Calculated properties

| Compound | Symmetry | Case | Theory | Result |
|---|---|---|---|---|
| ordered ZnSn0.5Si0.5N2 | Pc | - | PW91 | electron effective mass 0.18 m_e |
| ordered In0.5Al0.5P0.25As0.75 | Cm | (010) surface plane, 4.1-Å-thick slab | GGA-PBEsol | electron affinity 3.73 eV |